First-principles data

a free-standing (110) film of 6 cation layers cut from monoclinic (P21/c) HfO2 (bare) was studied in HSE06 on r²SCAN+rVV10 geometries (remark: not checked against measurements; the k-mesh can miss a band edge), where its bulk-referenced electron affinity (average of the two surfaces) equals 1.18 eV.